Simulation summary

CaLa2Zn (P4mm) by vdW-DF-cx -> electronic density of states near the Fermi level (within about 0.4 eV) 1.169 states/eV per atom